BaSrCa2O4 (space group Cmmm, #65)
functional: TPSS
remark: doubtful: the cell and its end members may not have kept one structure
energy of mixing from BaSr3O4 and BaCa3O4 in the Cmmm structure: 44.93 meV/atom